Simulation summary

[r2SCAN] orthorhombic barium titanium oxide Ba2Ti13O22 [Cmce], C_O (site 5 of 7), 1 in 44: substitution energy = 4.84 eV